Simulation summary

compound  system  method  remark  result
t-phase ZrO2 (space group P42/nmc) with 6.25 cation% Ce  epitaxial constraint: polar phase (111), biaxial strain +3%, orientation of lowest energy for this phase, 1 SQS, Zr30Ce2O64  r2SCAN+rVV10  the tetragonal cell is distorted, and is tetragonal only on average  V per cation 35.05 Å3; σ∥ (mean in-plane stress, tensile positive) 5.1 GPa
clean (111) surface of copper  reaction [C8H17S]* + HfCl4 → Cl* + [C8H17S]HfCl3 at a full inhibitor layer of 1-octanethiol (bound by OctSH → C8H17S* + ½ H2; 6.1 per nm²), slab cell with a surface area of 1.48 nm²  rev-vdW-DF2//r2SCAN+rVV10  not checked against measurements; from a constrained structure, not a true saddle  apparent activation energy relative to the separated reactants 3.63 eV; activation energy Ea referenced to the adsorbed state 3.92 eV
otherwise H-covered 4H-SiC(11-20)  reaction SiHCl3(g) → SiCl3* + H* (dissociative adsorption; SiCl3 goes to the Si atom and H to the C atom) at two bonded surface atoms (bare Si and bare C), 1.07 nm² cell  r2SCAN+rVV10  -  bond distance of the new Si-Si bond in the product state 2.44 Å; d(H-C) of the new bond, product 1.10 Å
gaseous Mn(C5H4tBu)2  from the crystal with space group P21/c, 2 formula units per primitive cell  r2SCAN on an unrelaxed geometry taken from a crystal  -  energy of the S = 3/2 state relative to the S = 1/2 state 95 kJ/mol; energy of the S = 5/2 state relative to the S = 1/2 state 152 kJ/mol